Computed values

According to DFT (r2SCAN), orthorhombic potassium cyanate (KOCN) (space group Ima2) has an average electron effective mass of 0.61 m₀.

At the r2SCAN+rVV10 level, monoclinic ScSb₃S₆ (space group P2₁/m) shows an average electron effective mass of 0.68 m₀.